Computed values

Crystal; Case; Functional; Remark; Segregation energy from the fifth atomic layer to an adatom's place (negative if favourable) [eV]; Segregation energy from the fifth atomic layer to the top atomic layer (a site that bears an adatom) (negative if favourable) [eV]; Segregation energy from the fifth atomic layer to the top atomic layer (a threefold site) (negative if favourable) [eV]; Third-atomic-layer segregation energy referenced to the fifth atomic layer (negative if exothermic) [eV]
GaN (0001) surface, 2×2, Ga adatoms, otherwise adsorbate-free; neutral Mg atom on Ga's site, A = 1.05 nm² per surface cell; HSE06-D3(BJ)//r2SCAN+rVV10; "r2SCAN+rVV10 missed its lab check; the polar slab has an unscreened field"; 0.92; -0.31; -0.54; -0.11